clean W(110), reaction [C3H7O]* + Hf(NMe2)4 → NMe2* + [C3H7O]Hf(NMe2)3 (Hf(NMe2)4 = tetrakis(dimethylamido)hafnium) at a full inhibitor layer of isopropanol (bound by iPrOH → C3H7O* + ½ H2; 4.0 per nm²), less one molecule per cell,, 1.48 nm² cell, gas at 10 Pa | transition-state theory on rev-vdW-DF2//r2SCAN+rVV10 (remark: not checked against measurements; from a constrained structure, not a true saddle; with estimated vibrations) | log10 of the rate constant of the reaction from the adsorbed state in s⁻¹ (250 °C) -4.9
amorphous Al2O3 with 7.2 OH per nm², reaction O-H* + MoO2Cl2 → O-MoO2Cl* + HCl at a full inhibitor layer of 1,2-ethanedithiol (bound by ethanedithiol + OH* → C2H5S2* + H2O; 2.7 per nm²), 1.11 nm² cell, gas at 10 Pa | transition-state theory on optB88-vdW//r2SCAN+rVV10 (remark: not checked against measurements; one patch of a glass that a learned potential made; the slab has a lower form; with estimated vibrations) | log10 of the rate constant of the reaction from the adsorbed state in s⁻¹ (400 °C) 2.1
amorphous SiO2 with 4.1 OH per nm², reaction CF3C2H4SH → C3H4F3S* + H* (by S-H scission, opening one of the surface's Si-O bonds), 1.45 nm² cell, gas at 10 Pa | transition-state theory on HSE06-D3(BJ)//r2SCAN+rVV10 (remark: r2SCAN+rVV10 missed its lab check on sticking probabilities; a lower path may exist; one patch of a glass that a learned potential made; the slab has a lower form; with estimated vibrations) | log10 of the rate constant of the reaction from the adsorbed state in s⁻¹ (250 °C) -2.0
clean Ru(0001), reaction Hf(NMe2)4 → Hf(NMe2)3* + NMe2* (Hf(NMe2)4 = tetrakis(dimethylamido)hafnium) at a full inhibitor layer of hexanethiol (bound by HexSH → C6H13S* + ½ H2; 5.7 per nm²), less one molecule per cell,, 1.57 nm² cell, gas at 10 Pa | transition-state theory on optB88-vdW//r2SCAN+rVV10 (remark: not checked against measurements; a structure isn't fully relaxed; from a constrained structure, not a true saddle; with estimated vibrations) | log10 of the rate constant of the reaction from the adsorbed state in s⁻¹ (250 °C) -53.7